Crystal  Symmetry  System  Functional  Volume [Å³ per atom]
MnFe₂Pd₄Ni₅  Pmm2, #25  +2% isotropic strain within the (001) plane  PET-OMat-S (machine-learned potential)  13.0
Hf₂TiO₆  P3̄m1, #164  -  SevenNet-0 (machine-learned potential)  10.4
MgZn₃O₄  Cm, #8  uniaxial strain ∥ [001]: +3%  rigid-ion Morse (force field)  11.8
Al₂AsSb  R3m, #160  -  r²SCAN  26.1
Al₅PAs₃Sb  Imm2, #44  -1.2% isotropic strain within the (001) plane  PET-OMat-S (machine-learned potential)  23.9
CdMg2ZnO4  Amm2  -2.4% biaxial strain in the (001) plane  PET-OMAD-S (machine-learned potential)  13.1
AlBP2  P-6m2  -  PBE+D3  23.9
SnSi₇  P3m1, #156  -2% isotropic strain within the (0001) plane  GFN1-xTB (tight binding)  22.4